Simulation summary

| crystal | space group | system | functional | ionization potential (IP) [eV] |
|---|---|---|---|---|
| α-PbO2-type GeO$_2$(001) surface | - | terminated by O over Ge, from the bulk band edges | r2SCAN | 8.08 |
| Ag2CdGeTeSe3 | Cm | (111) surface, ending in Ag over Se and Cd, from the bulk band edges | r2SCAN+rVV10 | 5.32 |
| Ag3VSe2S2 | Cmm2 | (201) surface, ending in Se over Se and 3 Ag, from the bulk band edges | r2SCAN+rVV10 | 5.74 |
| ordered Ba$_{0.5}$Sr$_{0.5}$TiO$_3$(100) surface | P4/mmm, #123 | terminated by BaSrO$_2$ over Ti$_2$O$_4$, from the bulk band edges | r2SCAN | 3.34 |
| C$_7$H$_{14}$AgF$_3$O$_3$S$_4$Si(001) surface | P2$_1$, #4 | terminated by H over a half-occupied layer of H, H, C and 2 H, from the bulk band edges | HSE06 | 5.41 |
| ordered ZnTe$_{0.5}$Se$_{0.5}$(10$\bar{1}$0) surface | P3m1, #156 | terminated by ZnSe over ZnTe, from the bulk band edges | r2SCAN+rVV10 | 5.33 |
| Tl$_3$PO$_4$(13$\bar{4}$0) surface | P6$_3$, #173 | terminated by a half-occupied layer of Tl$_2$O$_2$ over 2 Tl, PO, 2 O, a half-occupied layer of Tl$_2$O$_2$ and 2 Tl, from the bulk band edges | r2SCAN | 5.23 |
| pyroxene SrCoGe$_2$O$_6$(11$\bar{1}$) surface | - | terminated by SrO over O, from the bulk band edges | r2SCAN+U | 5.29 |
| ordered AgGaTe$_{1.5}$Se$_{0.5}$(110) surface | C2, #5 | terminated by Te over Ga, Te and Ga, from the bulk band edges | HSE06 | 5.49 |
| CaO$_2$(110) surface | C2/c, #15 | terminated by CaO over 2 O, from the bulk band edges | HSE06 | 5.30 |
| Cs$_2$B$_{12}$H$_{12}$(331) surface | Fm$\bar{3}$, #202 | terminated by H over a half-occupied layer of H, BH (out of B$_2$H), H (out of BH), B (out of BH), B (out of B$_2$H), B, CsH, a half-occupied layer of H, B, B, H and B, from the bulk band edges | HSE06 | 7.76 |
| Ba$_2$CrNbO$_6$(10$\bar{1}$2) surface | P6$_3$/mmc, #194 | terminated by a half-occupied layer of O over Nb, from the bulk band edges | r2SCAN+U | 5.23 |
| trigonal YCuZnAs2 | P3m1, No. 156 | (11-20) facet, YCuZnAs2-terminated, with YCuZnAs2 beneath, from the bulk band edges | HSE06 | 3.99 |
| Rb2PbCr2O8 | R-3m | (01-12) surface, ending in O over Rb, from the bulk band edges | r2SCAN | 6.25 |
| Y$_2$MgVO$_6$(010) surface | P2$_1$/c, #14 | terminated by 2 O over Y, from the bulk band edges | HSE06 | 6.44 |
| CaCu$_3$O$_4$(111) surface | Pm$\bar{3}$n, #223 | terminated by Cu$_3$O$_4$ over Ca, from the bulk band edges | r2SCAN | 5.47 |
| NaCuZr$_2$F$_{11}$(010) surface | P$\bar{1}$, #2 | terminated by a half-occupied layer of CuF$_2$ over F, from the bulk band edges | HSE06 | 9.75 |
| La$_2$Cu$_2$O$_5$(111) surface | Pbam, #55 | terminated by O (out of LaCuO) over La, Cu, O, O, LaCu (out of LaCuO) and O, from the bulk band edges | r2SCAN | 4.86 |
| tetragonal CsHF$_2$(101) surface | - | terminated by a half-occupied layer of Cs over F, from the bulk band edges | HSE06 | 8.21 |
| BaAs$_2$(010) surface | Pc, #7 | terminated by a half-occupied layer of Ba over As, from the bulk band edges | HSE06 | 3.03 |
| Ba$_2$Si$_3$O$_8$(001) surface | P2$_1$, #4 | terminated by O over Ba, from the bulk band edges | r2SCAN | 5.58 |
| CrF$_5$(010) surface | Pbcm, #57 | terminated by a half-occupied layer of F over F, from the bulk band edges | r2SCAN+U+rVV10 | 9.39 |
| Hf$_2$Pt$_2$InSb(101) surface | I$\bar{4}$2d, #122 | terminated by a half-occupied layer of Pt over HfSb, from the bulk band edges | r2SCAN | 4.38 |
| Ca$_5$Sb$_2$As$_2$(110) surface | Cmce, #64 | terminated by a half-occupied layer of Ca over Ca and Sb, from the bulk band edges | HSE06 | 3.59 |